Crystal	Symmetry	Case	Theory	Remark	Result
TiTaN2	I4_1/amd	Sb_N defect, atomically ordered alloy	r²SCAN	not checked against measurements	solution energy of Sb relative to bulk Sb and N2 10.04 eV
Ga3AlP4	P-43m	Na on Al's site, an ordered alloy	r²SCAN	the spin is unsure	number of unpaired electrons (q = +4) 0.0; number of unpaired electrons (q = +2) 0.0; number of unpaired electrons (q = +1) 3; number of unpaired electrons (q = 0) 2; number of unpaired electrons (q = -1) 1; number of unpaired electrons (q = -2) 0.0
amorphous In-Ga oxide (In:Ga = 1:2)	-	In atom (with a share of the trapped electrons; neighbours O at 2.11, 2.12, 2.24 and 2.24 Å; nearest metal Ga at 2.64 Å; 1.62 Å from the defect) at an O vacancy (charge 0; the missing O was bonded to 2 In and 1 Ga; nearest metals In at 1.6 Å, Ga at 1.8 Å, In at 2.7 Å, Ga at 3.0 Å and Ga at 3.3 Å)	r²SCAN	not checked against measurements; a learned potential made the glass; with the core hole its sign may differ	initial-state indium 1s core-electron binding energy minus its mean value in the film without defects 0.02 eV; initial-state contribution to the In 1s binding energy shift, referenced to the same atom with no defect present 0.20 eV
the reaction SiHCl3* → SiHCl2* + Cl* on Ni-terminated δ-Ni2Si(100) (axes b < a < c) precovered with 5.7 CO per nm²	-	1.05 nm² cell	optB88-vdW//rev-vdW-DF2	not checked against measurements; the layer rearranges into a higher form than its reference, and a lower one may exist; it may split as it lands	reaction energy for separately adsorbed reactants and products -0.65 eV
amorphous HfO2 with 6.7 OH per nm², then modified (added HCl: 5.0 per nm²)	-	recoil ejection of HfCl2 from the surface, kick along the outward normal to the group HfCl2 as a whole, which has 4 Hf-O and 1 Hf-Cl bonds to the surface and whose Hf lies 1.85 Å below the highest atom, 1.19 nm² cell at 0 K, one trajectory after a recoil of 7.127 eV	r2SCAN molecular dynamics	may be off, as the trajectory didn't conserve energy well; a learned potential made the glass	potential energy change at 391.3 fs 5.07 eV; potential energy change at 488.8 fs 5.40 eV; potential energy change at 581.8 fs 5.60 eV
Co/Nb(2 ML)/Ta(110) (single adatom, pseudomorphic film)	-	-	r2SCAN+rVV10	functionals disagree on its spin; the added element's arrangement is assumed	nearest-neighbor Nb distance at the saddle point of the minimum-barrier hop 2.43 Å; adatom z coordinate at the saddle point of the easiest hop, with the clean surface's topmost atom at z = 0 1.86 Å; Bader charge at the saddle point of the lowest-barrier hop -0.46 e; magnitude of the adatom's Hirshfeld spin moment at the transition state of the lowest-barrier hop 1.90 μB
hydroxylated α-cristobalite SiO2(101) (single silanols, 4.9 OH/nm²)	-	band of the Zn-O stretch of O bonded to Hf and Zn (mixed with the bend of OH bonded to Hf and Si; the lower in wavenumber of 2 such; one mode per cell) at the reacting site after the step Hf-O-H* + ZnEt2 → Hf-O-ZnEt* + C2H6 (earlier: HfCl4 binds at O-H and loses Cl as HCl, then H2O replaces the grafted group's Cl with OH, releasing HCl (three times)), slab model with a cell area of 1.6 nm²	r2SCAN+rVV10	not checked against measurements; the product may have lower forms; less sure, as it couples to atoms that were held	IR band intensity per simulation cell (electric field along the surface normal) 9.9 km/mol
Al monomer on W(211)	-	-	RPBE	the same calculation in r2SCAN+rVV10 missed its lab check on metal adatoms	Ead, free-atom reference (negative for exothermic adsorption) -4.252 eV
Al(CH3)3 adsorbed on Al-terminated γ-TiAl(110) precovered with 3.7 CH3CH(CH3)O per nm²	-	periodic surface cell of 1.37 square nanometres	optB88-vdW//rev-vdW-DF2	the search may have missed a lower arrangement of the layer; a rough estimate, and no saddle	barrier to passage of the molecule through the surface layer, measured from the gas phase -0.04 eV
amorphous form of Ga2O3	-	Ga atom (bonded to 5 O at 1.86 to 2.13 Å), undefected host, quenched structure no. 8	r2SCAN with semicore states	such values missed their lab check; a learned potential made the glass	⁷¹Ga QCC (C_Q) -20.5 MHz
a shorted capacitor of polar (Pca21) Hf0.5Zr0.5O2 (111) between Rh(111) electrodes	-	6 cation planes thick, ordered alloy, fcc Rh strained to fit the film, abrupt single-domain model, polarization counted from cubic fluorite, with 1/2 O removed and 1/2 F added for each outermost cation at its top interface, polarized away from the top interface	r2SCAN+rVV10	not checked against measurements	electric field across the film thickness (negative when opposing the polarisation) 2.9 MV/cm
monoclinic ZrO2	-	Cl_O-N_O associate, charge +3, spin 1/2, on the O site with 3 Zr at a mean 2.09 Å and the O site with 3 Zr at a mean 2.09 Å, about C1 symmetry, nucleus: O with 3 Zr at 2.07 to 2.14 Å, 2.7 Å from the atom with the most spin	r2SCAN on HSE06 geometries	-	¹⁷O quadrupole coupling constant -0.87 MHz; site spin magnetisation (Voronoi-cell integration) 0.032 electrons
Al–O bond cleavage by HBr in the aluminum silicate cluster model Al(OH)2(H2O)-OSi(OH)3 in aqueous solution	-	reactants plus 3 explicit H2O, preformed etchant complex conc. 1 M, incoming group attaches to the metal first	LC-ωPBE-D3(BJ)/SMD//B3LYP-D4	this method missed its lab check; includes the metal's uptake of water; the metal may hold too few waters; forms with a further bridge, which can be much lower, were left out	ΔG of the reactant complex vs. separated reactants (25 °C) -35.4 kJ mol⁻¹
TaN	P-62m	interstitial I, another low site, I takes a site of N and pushes that atom out, I next to 5 Ta and 5 N, host Ta/N displaced off the lattice sites, 0.41 Å from the nearest ideal N site	r²SCAN	-	Bader charge on I -0.59 e; I Bader volume 19.6 Å^3
bare rutile SnO2(110)	-	ordered monolayer of the phosphonic acid C8H19O3P (R-PO(OH)2 → RPO3H* + H*, R = octyl, H* on a surface anion), 4.66 molecules per nm², 2 per cell	optB88-vdW on rev-vdW-DF2 geometries	this kind of calculation missed its lab check; sensitive to the slab's thickness; such changes were mostly too negative; not every molecule is bonded to the surface; a proton has passed between the heads, so the equation gives their average form	coating-induced work function change Δφ from the vacuum level shift under flat-band conditions -1.59 eV
O3 on fluorinated wurtzite ZnO(0001) (5.6 bridging F/nm²)	-	molecular adsorbate, areal density 0.92 nm⁻²	RPBE-D3//r2SCAN+rVV10	not checked against measurements; the gap nearly closes, so it's sensitive to the cell and method; the slab has an unscreened polarization field; a bond of the surface opens	adsorption energy, defined as E(adsorbate/surface) − E(surface) − E(free adsorbate) -0.62 eV